Simulation summary

RaPtO3 (space group No. 186) by r2SCAN shifted to the HSE06 gap → refractive index at long wavelengths 2.17, electronic permittivity 4.71, refractive index at 589 nm 2.23, birefringence at long wavelengths 0.265, birefringence at 589 nm 0.292, Abbe number 25
La4SnSiTe2 (space group No. 10) by r2SCAN+rVV10 → states at the Fermi level 0.13 per eV per atom
Ca5MgAg4 (space group No. 123) by r²SCAN → electrons per atom (filled shells, Ag 4d) 9.9, band centre from the Fermi level (filled shells, Ag 4d) -5.01 eV
CaNbF6 (space group No. 5) by r2SCAN shifted to the HSE06 gap → refractive index at 589 nm (along b) 1.51, refractive index at 589 nm (along a) 1.52, refractive index at 589 nm (along c) 1.53